Within r²SCAN+rVV10, the reaction O-GaEt2* + H2O + H2O → O-GaEt(OH)* + C2H6 + H2O (co-reactant's ligand exchange; following O-H* + GaEt3 → O-GaEt2* + C2H6; the grafted Ga is bonded to one O and one OH of the surface) on α-cristobalite SiO2(101) with 4.9 Q3 silanols (single Si-OH) per nm² (in-plane supercell area 1.63 nm²) (remark: not checked against measurements) is found to have a co-adsorption energy of both molecules before reaction, negative if bound of -1.53 eV, a net reaction energy including product desorption, from separated reactants to separated products of -0.69 eV, an energy change from the separated reactants to the separated products, at the energetically preferred site found of -1.19 eV, a reaction energy from separated reactants to adsorbed products, before desorption of -1.17 eV and a desorption energy E_des of both volatile products of 0.48 eV.